Simulation summary

RPBE on rescaled r²SCAN geometries predicts that a freestanding 1.25-nm-thick (0001)-oriented thin film of dipalladium silicide (space group #189) (atomic layers: 7, termination: Pd/Si on both faces, cut 1.75 Å above the next Pd/Si layer, temperature: 300 K, transport direction: [11-20]) (remark: not checked against measurements) has a ballistic conductance per unit width for a Fermi level shift of -0.2 eV of 5.31 G₀/nm, a ballistic conductance per unit width for a Fermi level shift of -0.1 eV of 4.31 G₀/nm, a ballistic conductance per unit width for a Fermi level shift of +0.1 eV of 4.43 G₀/nm and a ballistic conductance per unit width for a Fermi level shift of +0.2 eV of 5.24 G₀/nm. RPBE on rescaled PBEsol geometries gives a foreign Si atom on the (111) crystal face of cobalt metal (space group #225) (Si substituting for an edge Co atom of the close-packed B-type step (triangular microfacet) on unreconstructed vicinal (332), terrace width 11.3 Å, one Si per 7.3 Å of step) a local magnetic moment on Si of 0.1 μB. r²SCAN gives an O atom (neighbours Ga at 1.87 Å (which has 5 O), Ga at 1.87 Å (3 O), Ga at 1.88 Å (4 O); 2.77 Å from the defect) at an O vacancy holding one H (charge 0; as H on metal; the missing O was bonded to 2 In and 2 Ga; nearest metals Ga at 1.8 Å, In at 2.0 Å, In at 2.3 Å, Ga at 2.5 Å and Ga at 3.7 Å) in amorphous InGaO_x (In/Ga = 1/2) (remark: a learned potential made the glass; it may ionize in a larger cell; this form is never the stable one in HSE06) a s-projected atomic spin population (PAW sphere) of 0.010 electrons and an atomic p spin population (PAW sphere) of 0.043 electrons. rev-vdW-DF2 predicts that the band of the Si-O stretch of O bonded to Al and Si (mixed with the Al-O stretch of O bonded to Al and Si; one mode per cell) at the reacting site after the step O-SiMe3* + Al2Me6 → O-Al2Me5* + SiMe4 (earlier: SiMe3(NMe2) binds at O-H and loses NMe2 as HNMe2) on α-cristobalite SiO₂(101) surface with 4.9 single silanol groups per nm² (supercell cross-section 1.6 nm²) (remark: such values missed their lab check in r2SCAN+rVV10; the product may have lower forms) has a harm. freq. of 1064 1/cm. LAK on r²SCAN geometries gives an O atom (bonded to 1 Ga and 2 Zn; 2.64 Å from the defect) at an O vacancy holding two H (charge 0; as two H on metals; the missing O was bonded to 1 Ga and 3 Zn; nearest metals Zn at 1.6 Å, Ga at 2.0 Å, Zn at 2.2 Å, Zn at 2.3 Å and Ga at 3.3 Å) in amorphous Ga-Zn oxide (Ga:Zn = 1:5) (remark: such values missed their lab check; a learned potential made the glass) a nuclear quadrupole coupling constant C_Q of ¹⁷O of 5.26 MHz. r²SCAN gives one additional O atom incorporated in an amorphous Ta₅₀C₂₅N₂₅ matrix (mean over configurations, site fraction ½ on the most stable site, ideal triplet O₂ gas reservoir) (remark: not checked against measurements; a most stable site has a host atom moved to another place, and a lower one may have been missed; a learned potential made the glass) a common logarithm of the gas pressure p (bar) at 25 °C of -126.0, a common logarithm of the gas pressure p (bar) at 100 °C of -98.8 and a common logarithm of the gas pressure p (bar) at 400 °C of -50.6. PBEsol gives Pd single adatom on wurtzite-structure ZnO (10-10), no adsorbates (prior to any reaction with the substrate) (remark: the same calculation in r2SCAN+rVV10 missed its lab check) an E_bind vs. free atom (> 0 if bound) of 2.07 eV. r²SCAN molecular dynamics gives the Al primary knock-on atom (PKA) in aluminium arsenide (space group #216) (E_recoil = 10.9 eV, single run, T = 0 K, N = 144 atoms, CN = 4 (As), PKA direction [-1 1 0.2], 43° off the PKA→As bond vector, impact parameter b = 0.6 Å to Al 4.0 Å ahead) a kinetic energy of the primary knock-on atom at 3.84 fs of 10.38 eV, a kinetic energy of the primary knock-on atom at 5.15 fs of 9.99 eV, a kinetic energy of the primary knock-on atom at 7.84 fs of 8.94 eV, a kinetic energy of the primary knock-on atom at 10.71 fs of 7.73 eV, a kinetic energy of the primary knock-on atom at 17.05 fs of 6.43 eV and a kinetic energy of the primary knock-on atom at 23.72 fs of 6.15 eV. r²SCAN predicts that one additional H atom incorporated in an amorphous Ta₇₅Si₂₅ matrix (average over structural realizations, fractional occupancy 0.5 at the lowest-energy site, at equilibrium in an ideal H₂ atmosphere) (remark: this method missed its lab check on diffusion barriers; a learned potential made the glass) has a common logarithm of the gas pressure p (bar) at 25 °C of -8.7, a common logarithm of the gas pressure p (bar) at 100 °C of -5.6 and a common logarithm of the gas pressure p (bar) at 400 °C of 0.1. CCSD(T)//ωB97X-D3(BJ) gives the gas-phase dissociation SiCl(NMe2)2 → Si(NMe2)2 + Cl (remark: not checked against measurements) a bond dissociation energy (BDE) at 0 K of 2.83 eV. HSE06 on r²SCAN geometries gives an In atom (bonded to 5 O at 2.07 to 2.50 Å) in amorphous InZnO_x (In/Zn = 2/1) (defect-free quenched configuration #7) (remark: such values missed their lab check, which had only other elements; a learned potential made the glass) a ¹¹⁵In nuclear quadrupole coupling constant (C_Q) of 205 MHz. HSE06 ΔSCF on r²SCAN+rVV10 geometries predicts that a surface Y atom (bonded to 5 O, and to O of the adsorbate; 1.2 Å below the adsorbate-free surface's top heavy atom; one of 2 alike) beside intact adsorbed HCOOH on bare (111) surface of cubic bixbyite Y₂O₃ (adsorbate coverage of 0.52 per nm²) (remark: its lab check passed, but had no case like this; its calibration, in a metal, may not carry over; at best metastable, as a reacted form is lower; less sure for a transition metal in a compound) has an Y 3d5/2 binding energy (referenced to the vacuum level of the adsorbate-free surface, calibrated to one measured line) of 161.10 eV.